Crystal  Symmetry  Functional  Remark  Result
SrIrFeB2  I-4m2  HSE06  doubtful  wavenumber of the lowest-lying optical phonon at the Brillouin zone centre (negative if imaginary) 88.44 cm⁻¹
ordered In0.6Al0.4Sb  Imm2  r2SCAN  -  atomic volume 32.7 Å³ per atom
Be2MgP2  P-3m1  LAK  -  atomic volume 14.2 Å³ per atom
AuIrS2  R-3m  MGGAC  -  conduction-band effective mass 0.44 mₑ
Nb2AlN  R-3m  SevenNet-0 (machine-learned potential)  doubtful: it relaxed to a cell whose proportions differ from the given one's by over 8%  compression modulus 193 GPa
Al6RhSr  P4/mmm  WC  -  heat of formation -0.43 eV/atom
AgCo2Ta  P4/mmm  WC  doubtful  average vF 2.420 10⁵ m/s
Cl6InKLi2  R-3  MACE-MPA-0 (machine-learned potential)  -  heat of formation -1.71 eV/atom